DFT results

With r2SCAN, we obtain for BaSrGa6AlIn in Imm2 a heat of formation of -0.44 eV atom⁻¹.
Calculations on Ni2SSe2Sn in C2/m, #12 with SevenNet-l3i5 (machine-learned potential) yield a heat of formation of -0.33 eV atom⁻¹.
With r²SCAN-L, we obtain for Co3Cu2Mo2Rh in C222, #21 (remark: doubtful: it includes the strain energy of another functional's geometry) a heat of formation of 0.09 eV atom⁻¹.
Calculations on Al4CaPt in Cmcm, #63 with PBEsol yield a heat of formation of -0.63 eV atom⁻¹.
Calculations on Ga6SSe3Te2 in Cm, #8 with SCAN+rVV10 (remark: doubtful: it includes the strain energy of another functional's geometry) yield a heat of formation of -0.51 eV atom⁻¹.
Calculations on Au7CuPd2Sn6 in Pm, #6 with PBEsol yield a heat of formation of -0.19 eV atom⁻¹.
With r2SCAN, we obtain for Ag2Cu3 in P4/mmm a heat of formation of 0.07 eV atom⁻¹.
Calculations on OsHBr6 in C2/m with LDA (remark: doubtful) yield a heat of formation of -0.73 eV atom⁻¹.